compound	symmetry	case	functional	remark	mean electron mass [m_e]
RuGa3	P42/mnm	-	r2SCAN meta-GGA	-	0.65
ZrSi2O6	C222, no. 21	2 GPa	DFT-LDA	-	0.58
TiSiC2	P3m1, no. 156	(0001) in-plane biaxial strain of +0.75%	PBE+D2	-	0.30
Pb2BiTaO6	Amm2, no. 38	(001) in-plane biaxial strain of -0.75%	DFT (PBEsol)	-	0.52
In3GaO6	R3, no. 146	(0001) in-plane biaxial strain of -0.75%	RPBE	-	0.18
TaVO5	Pmm2, no. 25	+4.5% [010]/[001] shear strain	r2SCAN meta-GGA	-	2.26
TiSi2O6	C2	on the lattice of Si2GeO6	DFT (PBEsol)	doubtful	4.38
Au4OS	P-43m, no. 215	-	PBE+U	-	0.45
Sr3Sb4	Fdd2	-	WC	doubtful: the gap is so narrow that the bands may be inverted	0.20
Al2SnWO8	Cm, no. 8	+2.25% [100]/[010] shear strain	DFT (PBE)	doubtful	2.15
BaSrZr2O6	Amm2, no. 38	-2.4% uniaxial strain parallel to [001]	DFT (PBEsol)	-	0.48
YInAl2O6	P-3m1	on the lattice of ScInAl2O6	r2SCAN meta-GGA	-	0.46
SnSi4C5	R3m, no. 160	-	GFN1-xTB (tight binding)	-	0.67
Y7GaN8	P3m1	on the lattice of In7GaN8	DFT (PBEsol)	-	0.39
geikielite (MgTiO3)	R-3	-	GLLB-SC	doubtful	4.17
WMoS4	Pmma	-	GFN1-xTB (tight binding)	doubtful: it relaxed to a cell whose proportions differ from the given one's by over 8%	1.05